First-principles data

LiHCO₃ (lithium bicarbonate) (space group P-1, No. 2), temperature: 300
functional: HSE06+D3
HSE06 BTE lattice thermal conductivity κL in the best-conducting direction at 300 K: 3.03 W/m-K
κL,avg (300 K, isotopically pure, BTE, HSE06): 2.50 W/m-K
τ_4ph⁻¹/τ_tot⁻¹ for heat-carrying phonons at T = 300 K (HSE06, Boltzmann equation): 42.7 %
cutoff MFP giving half of the total lattice thermal conductivity at 300 K by the BTE with the HSE06 hybrid functional: 7.3 nm
lattice thermal conductivity κa at 300 K (Boltzmann transport, HSE06 hybrid functional): 2.22 W/m-K
lattice thermal conductivity κb at 300 K from HSE06 BTE calculations: 2.25 W/m-K